First-principles data

Task: estimate the r²SCAN result for WMnFeGa (F-43m).
Answer: shear elastic modulus 94.0 GPa, Young's modulus 238 GPa, Poisson ratio (ν) 0.27, theoretical density 11.4 g/cm3, hydrostatic bulk modulus 170 GPa and elastic anisotropy index Aᵁ 1.1

Task: estimate the r²SCAN result for Y2TaNi9 (P4/mmm).
Answer: volume 13.3 Å^3/atom

Q: What does r²SCAN give for LaMg2GeSi (I4mm)?
A: The D(EF) is 0.44 per eV per atom.

Task: estimate the r2SCAN+rVV10 shifted to the HSE06 gap result for RbInI4 (R3c).
Answer: ordinary refractive index at 589 nm 2.05 and n (E ∥ c, λ = 589 nm) 2.03